According to PBEsol, Co on the Rh site in Mn$_3$Rh$_2$Se$_8$ [C2/m] (1 in 4) (remark: not the ground state) has an average DOS within approximately ±0.4 eV of the Fermi level of 0.527 states/eV per atom, a spin polarization near E$_F$ of -13.00 %, a net spin magnetisation per cell of 21.35 μB and a largest local spin magnetic moment μ$_{spin}$ of 4.074 μB.